First-principles data

[r²SCAN] hexagonal Sc3Ir2Sn3 (P-62m, #189): reflectance at a wavelength of 450 nm = 49 %, reflectance at a wavelength of 550 nm = 50 %, reflectance at a wavelength of 633 nm = 55 %, reflectance at a wavelength of 650 nm = 56 %
[r²SCAN] Pd3AuIn (Cmcm): reflectance at a wavelength of 450 nm = 52 %, reflectance at a wavelength of 550 nm = 57 %, reflectance at a wavelength of 633 nm = 60 %, reflectance at a wavelength of 650 nm = 60 %
[r2SCAN+rVV10] rhombohedral TiTe2 (R-3m, #166): reflectance at a wavelength of 450 nm = 33 %, reflectance at a wavelength of 550 nm = 33 %, reflectance at a wavelength of 633 nm = 26 %, reflectance at a wavelength of 650 nm = 26 %
[r²SCAN] orthorhombic NbRuPdPt (Pmmm, #47): reflectance at a wavelength of 450 nm = 63 %, reflectance at a wavelength of 550 nm = 66 %, reflectance at a wavelength of 633 nm = 65 %, reflectance at a wavelength of 650 nm = 65 %
[r²SCAN] tetragonal BaAg5In (I-4m2, #119): reflectance at a wavelength of 450 nm = 57 %, reflectance at a wavelength of 550 nm = 63 %, reflectance at a wavelength of 633 nm = 72 %, reflectance at a wavelength of 650 nm = 73 %
[r²SCAN] tetragonal Ca4LaPd5 (P4/mmm, #123): reflectance at a wavelength of 450 nm = 44 %, reflectance at a wavelength of 550 nm = 62 %, reflectance at a wavelength of 633 nm = 66 %, reflectance at a wavelength of 650 nm = 67 %
[r2SCAN+rVV10] Sb3Te2S8 (C2/m): reflectance at a wavelength of 450 nm = 42 %, reflectance at a wavelength of 550 nm = 41 %, reflectance at a wavelength of 633 nm = 43 %, reflectance at a wavelength of 650 nm = 44 %
[r²SCAN] tetragonal Pt4GaGe (P4/mmm, #123): reflectance at a wavelength of 450 nm = 47 %, reflectance at a wavelength of 550 nm = 64 %, reflectance at a wavelength of 633 nm = 62 %, reflectance at a wavelength of 650 nm = 62 %
[r²SCAN] orthorhombic NbNi2Pd (Pmmn, #59): reflectance at a wavelength of 450 nm = 60 %, reflectance at a wavelength of 550 nm = 59 %, reflectance at a wavelength of 633 nm = 59 %, reflectance at a wavelength of 650 nm = 59 %
[r²SCAN] orthorhombic Er2Au (Pnma, #62): reflectance at a wavelength of 450 nm = 46 %, reflectance at a wavelength of 550 nm = 52 %, reflectance at a wavelength of 633 nm = 54 %, reflectance at a wavelength of 650 nm = 54 %
[r²SCAN] rhombohedral Rh2Zn5 (R-3m, #166): reflectance at a wavelength of 450 nm = 44 %, reflectance at a wavelength of 550 nm = 52 %, reflectance at a wavelength of 633 nm = 58 %, reflectance at a wavelength of 650 nm = 59 %
[r²SCAN] cubic Ti4Co7Ge6 (Im-3m, #229): reflectance at a wavelength of 450 nm = 52 %, reflectance at a wavelength of 550 nm = 55 %, reflectance at a wavelength of 633 nm = 55 %, reflectance at a wavelength of 650 nm = 55 %
[r²SCAN] L12 ScAl3 (Pm-3m): reflectance at a wavelength of 450 nm = 63 %, reflectance at a wavelength of 550 nm = 65 %, reflectance at a wavelength of 633 nm = 59 %, reflectance at a wavelength of 650 nm = 59 %
[r²SCAN] Mg2Zr2NiPtZn2 (P-4m2): reflectance at a wavelength of 450 nm = 47 %, reflectance at a wavelength of 550 nm = 48 %, reflectance at a wavelength of 633 nm = 48 %, reflectance at a wavelength of 650 nm = 49 %
[r²SCAN] CaPdZn2Ge (Imm2): reflectance at a wavelength of 450 nm = 50 %, reflectance at a wavelength of 550 nm = 56 %, reflectance at a wavelength of 633 nm = 62 %, reflectance at a wavelength of 650 nm = 63 %
[r²SCAN] orthorhombic MgAg2Ga3 (Pmc2_1, #26): reflectance at a wavelength of 450 nm = 79 %, reflectance at a wavelength of 550 nm = 76 %, reflectance at a wavelength of 633 nm = 77 %, reflectance at a wavelength of 650 nm = 78 %